{"formula": "Ga2AlB2P5", "sg": "R3m", "case": "-1% uniaxial strain along [0001]", "xc": "DFT (r2SCAN)", "m_e* [m0]": 0.44}
{"formula": "SnC₂N₂Te₂", "sg": "P1̄, #2", "xc": "DFT (LDA)", "V/N [Å^3/atom]": 22.1}
{"formula": "TiSn₂O₆", "sg": "P3̄1m, #162", "xc": "MACE-MPA-0 (machine-learned potential)", "C44 [GPa]": 116.9, "Hill-averaged Poisson ratio": 0.271, "isotropic aggregate V_P [km/s]": 6.980, "transverse sound velocity v_t of the polycrystalline aggregate [km/s]": 3.914, "Debye temperature from elastic wave velocities [K]": 571.9}
{"formula": "LaYO₂Te", "sg": "I4mm, #107", "case": "-1.6% isotropic strain within the (001) plane", "xc": "hybrid DFT (HSE06)", "calculated smallest direct gap [eV]": 3.065, "harmonic mean of the directional hole effective masses [m0]": 0.440, "strain-induced change in total energy [meV atom⁻¹]": 6.498, "⟨σ_∥⟩ (tension positive) [GPa]": -3.224}